First-principles data

With rVV10, we obtain for C20H16Br2 [P-1] (-1.6% biaxial strain in the (001) plane) a strain energy per atom of 0.395 meV per atom and a mean in-plane stress σ∥ (positive = tensile) of -0.401 GPa.
With DFT (PBEsol), we obtain for Ni9InSn2 [P4/mmm] a magnetic moment per atom of 0.04 μB/atom.
With DFT (r2SCAN), we obtain for Ca2NdRuO6 [Fm-3m] (on the lattice of Ba2NdRuO6) (remark: doubtful: the run may have ended in a false, metastable or unconverged electronic or spin state) a DOS within ~0.2 eV of EF of 0.790 states/eV per atom, a DOS spin polarization near EF of 5.07 % and a highest spin magnetic moment among all atomic sites of 2.506 Bohr magnetons.
Calculations on Ta2W2S7Te [P3m1] with r²SCAN+D3(BJ) yield a DOS within ~0.4 eV of EF of 0.343 states/eV per atom.
With DFT-LDA, we obtain for TlInSn2Bi2 [Cm] (remark: doubtful) a DOS within ~0.4 eV of EF of 0.477 states/eV per atom.
Calculations on Al5As4Bi [I-4] with HLE16 yield a hole effective mass (harmonic mean over directions) of 0.254 m₀.
With HSE06+D3(BJ), we obtain for C6H9N3O2 [P21] a calculated energy band gap of 5.55 eV.
Calculations on C16H10ZnN4O2 [P-1] (+2.4% uniaxial strain along [100], other dimensions held) with GAM (remark: doubtful) yield an effective mass of electrons of 5.29 m₀.
With DFT (PBEsol), we obtain for ScPt2Ga7 [I4/mmm] (+2.4% biaxial strain in the (110) plane, other dimensions held) (remark: doubtful) a strain energy per atom of 13.59 meV per atom.
With HSE06+BSE, we obtain for dolomite-type MgCdC2O6 an Eb (lowest direct exciton) of 1.918 eV, an E_opt (first bright exciton) of 5.600 eV and a real part of the complex refractive index at 589 nm with excitonic effects of 1.813.
Calculations on Co4CuAl3 [R-3m] with DFT (PBEsol) yield a volume of 11.1 Å³ per atom.
With hybrid DFT (HSE06), we obtain for La2Co4SiGeN2 [Amm2] (spins alternating (010) planes) a DOS within ~0.4 eV of EF of 0.287 states/eV per atom and a highest spin magnetic moment among all atomic sites of 1.700 Bohr magnetons.
With DFT (r2SCAN), we obtain for shandite-type Rh3Pb2S2 (-1.6% biaxial strain in the (0001) plane) a lattice parameter along the a axis of 5.657 angstrom, a length of lattice vector c of 14.16 angstrom, a crystal density of 9.991 g/cc, an average distance from each atom to its closest neighbor of 2.469 angstrom, a d_min(Rh–first shell) of 2.317 angstrom and a maximum first-shell Rh–neighbour separation r_max of 2.317 angstrom. In the lab, unstrained Rh3Pb2S2 (rhodplumsite, R-3m) shows a density of 9.85 g/cm³. In the lab, unstrained Rh3Pb2S2 (rhombohedral, R-3m) shows a = 5.704 Å.
With MACE-MPA-0 (machine-learned potential), we obtain for InCuSc2O4 [P-6m2] an E_form of -2.56 eV atom⁻¹.
With mTASK, we obtain for Ba3GeO [Pm-3m] (remark: doubtful: the gap is so narrow that the bands may be inverted) an effective mass of electrons of 0.08 m₀.
With HSE06@PBE, we obtain for Ge2SiN4 [Fd-3m] a calculated energy band gap of 2.94 eV.